Computed values

Pd₁₂Ag₃Ge (P4/mmm), V_{Pd} (q = 0) defect (site 1 of 5), simulation box of 32 atoms by SOGGA11 => density of states within about 0.4 eV of the Fermi level 0.959 states/eV per atom